First-principles data

At the r²SCAN+D3(BJ) level, C₄H₄FN₃O (space group No. 14) (under an applied pressure of 6 GPa) shows an effective mass of electrons of 2.72 mₑ.

According to rev-vdW-DF2, Cd1 Se1 Sn1 Te1 (space group No. 186) (in the SnZnSeTe lattice) (remark: doubtful: the gap is so narrow that the bands may be inverted) has an effective mass of electrons of 0.27 mₑ.

At the BEEF-vdW level, N (space group No. 15) (under an applied pressure of 6 GPa) shows an effective mass of electrons of 1.63 mₑ.

At the optB88-vdW level, Br2 Ga1 I1 (space group No. 12) (under an applied pressure of 6 GPa) shows an effective mass of electrons of 1.05 mₑ.